Calculated properties

Task: estimate the SCAN result for SrYCuS3 (space group Cmcm).
Answer: calculated band gap 1.58 eV

Q: What does PBEsol+DMFT give for Ta5Fe (space group P4/mmm) (biaxially strained by +1.2% in the (100) plane)?
A: The calculated band gap is 0.00 eV.

Task: estimate the HISS result for Sn2HfSiS2Se6 (space group Cm).
Answer: calculated band gap 1.27 eV

Q: What does HSE06 give for NaS (space group R3m) (fixed NaSe cell)?
A: The calculated band gap is 2.18 eV.

Q: What does HSE06 give for Pd5Pt3Si4 (space group I-42m)?
A: The calculated band gap is 0.00 eV.

Task: estimate the HSE06+D3(BJ) result for 1T-TaS2 (space group P-3m1) (+1.2% uniaxial strain parallel to [11-20]).
Answer: calculated band gap 0.00 eV

Task: estimate the HSE06+D3(BJ) result for H4SnP2F2 (space group C2/m) (under biaxial strain of -3% in the (001) plane, other dimensions fixed).
Answer: calculated band gap 2.33 eV

Q: What does HSE06 give for In2AlP2As (space group P-3m1) (fixed In2AlP2Sb cell)?
A: The calculated band gap is 0.00 eV.